Simulation summary

W_Mo in free-standing monolayer 2H-MoS₂ under 2% biaxial tensile strain | DFT-HSE06 (remark: a lower bound, as the guest's own compounds aren't counted; not checked against measurements) | formation energy when neutral (Mo-rich, with W from bcc W) 0.14 eV | formation energy when neutral (S-rich, with W from bcc W) -2.74 eV
free-standing 1T-HfS₂ monolayer with Pt at the S site | rev-vdW-DF2 (remark: not checked against measurements) | formation energy when neutral (from fcc Pt and α-S) 2.20 eV
Mn on W's site beside O on Se's site in free-standing monolayer 2H-WSe2 | r²SCAN+rVV10 (remark: a lower bound, as the guest's own compounds aren't counted; not checked against measurements) | formation energy when neutral (W-rich, with Mn from α-Mn and O from O2 gas) -1.24 eV | formation energy when neutral (Se-rich, with Mn from α-Mn and O from O2 gas) -2.05 eV